First-principles data

crystal & symmetry & system & theory & remark & specific surface energy [J/m²] \\
\hline
MoN₂W(112̄0) slab & P6̄m2, #187 & 8.5 Å thin film & rev-vdW-DF2 & doubtful: it includes the strain energy of another functional's geometry & 2.27 \\
L10 NiFe & P4/mmm & (110) surface, 10.7 Å film & EAM (force field) & - & 1.70 \\